First-principles data

Ir [Fm-3m], cleavage through a sheet of Nb on Ir sites in the (111) plane, 3.91 Nb per nm² or 1 per 4 primitive cells of the plane, neutral cell, cut between atomic planes 2.22 Å apart, with Nb on the relaxed surface after cleaving
functional: r²SCAN
Nb Bader charge: 1.51 e
shortest Nb-Ir interatomic distance: 2.719 Å
height h_Nb above the highest host surface atom: 0.09 Å

NbSi2 [No. 180], migration of the Sb interstitial
functional: RPBE on r2SCAN geometries
remark: not checked against measurements
activation energy for migration in the [001] direction: 2.27 eV
migration barrier in all three dimensions: 2.66 eV
solution energy at the highest saddle point, relative to bulk Sb: 6.75 eV

a-Al2O3/β-Ga2O3(-201), Al atom (bonded to 2 F at 1.78 to 1.92 Å and 3 O at 1.78 to 1.83 Å; bonded to the added F; 0.6 Å into the amorphous Al2O3 from the interface) at an O vacancy with added 2 F (charge 0; 0.9 Å into the amorphous Al2O3 from the interface) in a stack
functional: HSE06
remark: one small model of the interface; the glass has partly ordered
IAO partial charge on Al in the ground state: 1.38 e

a-InZnO (In:Zn = 1:2), O atom (neighbours In at 2.19 Å (which has 6 O), In at 2.19 Å (6 O), In at 2.26 Å (6 O), In at 2.39 Å (6 O); 2.49 Å from the defect) at interstitial H (charge -1; as H on metal; nearest metals Zn at 1.6 Å, In at 1.9 Å, Zn at 2.1 Å, Zn at 2.6 Å and Zn at 3.2 Å)
functional: HSE06 ΔSCF on r2SCAN geometries
remark: not checked against measurements; a learned potential made the glass; usually not the lowest form at this charge; without the cell's charged background, about 0.2 eV higher per unit of positive charge
ΔBE(O 1s) relative to the O mean in the defect-free film: -0.84 eV

wurtzite AlN [No. 186], complex formed by Zn substituting for Al and S substituting for N, in its lowest form at each charge
functional: HSE06
remark: not checked against measurements
transition level ε(0/+) measured from the VBM: 0.34 eV
d(E_T − E_V)/dp, +1/0 level: -2 meV/GPa
pressure coefficient of the depth of the (+1/0) charge transition level below the conduction band edge: 46 meV/GPa

m-HfO2, complex formed by In substituting for Hf and C substituting for O, charge 0, spin 1/2, on the O site with 3 Hf at a mean 2.08 Å, about C1 symmetry, nucleus: Hf with 7 O at 2.04 to 2.26 Å, 3.02 Å from the atom with the most spin
functional: DD-PBE0 on HSE06 geometries
remark: the isotropic part lacks core polarization
¹⁷⁷Hf isotropic hyperfine parameter a_iso: 29.4 MHz
¹⁷⁷Hf anisotropic hyperfine parameter b (A∥ = a + 2b): 1.98 MHz

the reaction AlH2(CH3O)* → AlH2* + CH3O* on Al-terminated D023-ZrAl3(110)
functional: r2SCAN+rVV10//rev-vdW-DF2
remark: the same calculation in rev-vdW-DF2 missed its lab check
activation energy from the adsorbed reactant: 0.78 eV
apparent activation energy relative to the gas-phase reactant: -2.00 eV

VC [No. 225], F interstitial, most stable site, F takes a site of C and pushes that atom out, F next to 6 V and 4 C, host C displaced off the lattice sites, F taken from F2 gas
functional: PBEsol on rescaled r2SCAN geometries
remark: not checked against measurements; run without spin, though r2SCAN would give the crystal moments
E_sol (no ZPE): 0.19 eV
zero-point-corrected dissolution energy (zero-point term from r²SCAN): 0.21 eV

the reaction CH3OH* → CH2OH* + H* on Rh(111) precovered with 11.9 O per nm², 1.01 nm² cell
functional: harmonic transition-state theory on rev-vdW-DF2
remark: this method missed its lab check on clean surfaces' barriers; the barrier may be too high, as the path starts above the reactants' lowest state
log10(k_f/s⁻¹) at 200 °C: 3.0
log10(k_f/s⁻¹) at 300 °C: 4.8
log10(k_f/s⁻¹) at 400 °C: 6.0

a-Al2SiO5, reaction Si-O + H2 → Si-H + H-O of one molecule with one Si-O bond, at one 1.62 Å bond picked as typical, with the attacked Si bonded to 5 O, and the leaving O to 1 Si and 2 Al at angles of 93° and 132° to the bond
functional: r2SCAN+rVV10
remark: this method missed its lab check on reaction energies; a learned potential made the glass; other bonds change too; the search is unsure in glasses with a metal; the attacked bond doesn't fully break
reaction free energy (25 °C, 1 bar of each gas): 2.21 eV
reaction free energy (400 °C, 1 bar of each gas): 2.72 eV
reaction free energy (900 °C, 1 bar of each gas): 3.41 eV

the aqueous oxidation of the Si-Si bond of Si(SiH3)(OH)2-SiH3 (a cluster model of silicon) by ClO⁻, 3 further explicit waters, etchant at 1 mol/L, one-step oxidation
functional: ωB97M-V/C-PCM//B3LYP-D4
remark: this method missed its lab check
G(reactant complex) − G(separated reactants) at 25 °C: 6.7 kJ/mol
Gibbs energy of the transition state relative to the separated reactants (2 Si-O bonds form, Si-Si breaks and O-Cl breaks, 25 °C): 37.3 kJ/mol
product-complex free energy at 25 °C, referenced to the free reactants: -529.5 kJ/mol

hydrogen-covered Si(001) (2×1 reconstruction, lateral strain −3.0%), neutral N atom on Si's site, 2.22 nm² cell
functional: HSE06-D3(BJ)//r2SCAN+rVV10
remark: r2SCAN+rVV10 missed its lab check; includes a rearrangement of the surface
energy to move the atom from the ninth to the third atomic layer in the trough between dimer rows, negative if favourable: 0.26 eV
third-layer under-dimer-row segregation energy relative to the ninth layer, negative if favourable: -0.56 eV
E_seg(9→4, between dimer rows), negative if favourable: 0.16 eV
segregation energy from the ninth atomic layer to the sixth atomic layer, negative if favorable: 0.01 eV